Crystal & Space group & System & Functional & Remark & Orbital magnetoresistance with the field perpendicular to the current (three-axis average, field × mean free path = 100 T nm) [%] & Orbital magnetoresistance with the field perpendicular to the current (three-axis average, field × mean free path = 1000 T nm) [%] & Orbital Δρ$_{∥}$/ρ$_{0}$ averaged over three axes at Bℓ = 100 T·nm [%] & Orbital Δρ$_{∥}$/ρ$_{0}$ averaged over three axes at Bℓ = 1000 T·nm [%] \\
\hline
SrHg2 & Imma & r2SCAN structure, axes a < b < c & HSE06 + Boltzmann transport with a constant mean free path & not checked against measurements & 2.9 & 59 & 1.2 & 20 \\
Mg$_{3}$Au & P6$_{3}$/mmc, #194 & r²SCAN geometry & r2SCAN + spin-orbit coupling + Boltzmann transport with a constant mean free path & not checked against measurements & 1.5 & 40 & 0.36 & 7.7 \\